First-principles data

Compound; Symmetry; Case; Method; Remark; Bulk modulus [GPa]
Pd7Si; Fm-3m, #225; -; PET-OMat-S (machine-learned potential); -; 175
V3Pd2Pt; P4/mmm, #123; -; MACE-MPA-0 (machine-learned potential); -; 196
lithium aluminum disulfide (LiAlS2); I-42d, #122; -; HSE06 hybrid DFT; -; 49
gallium(II) oxide (GaO); Imm2, #44; -; DFT (PBEsol); -; 69
Y4NO3; Pm-3m, #221; -; r2SCAN meta-GGA; -; 166
Ta4V5; I4/mmm, #139; -; PET-OMAD-S (machine-learned potential); -; 171
SrCu3Ge4O12; Im-3, #204; with the lattice vectors of SrCu3Sn4O12; MACE-MPA-0 (machine-learned potential); -; 81
dimanganese nitride (Mn2N); P-31m, #162; -; HSE06 hybrid DFT; doubtful; 120
SrLi4Ge3; P4/mmm, #123; -; DFT (PBEsol); -; 32
PbTe2; Pa-3, #205; -; DFT (PBEsol); -; 34
VZnBi; I4/mmm, #139; -; PET-MAD-S 1.6 (machine-learned potential); -; 86
ZrRuCoIn; F-43m, #216; -; r2SCAN meta-GGA; -; 180
SbSeCl; P6_3mc, #186; -; HSE06+D3; -; 19
Au5Zn; P-62m, #189; -; AM05; -; 166
Au7Pt; I4/mmm, #139; -; HSE06 hybrid DFT; -; 157
Ru4Pd4Ni; I4/mmm, #139; -; MACE-MPA-0 (machine-learned potential); -; 193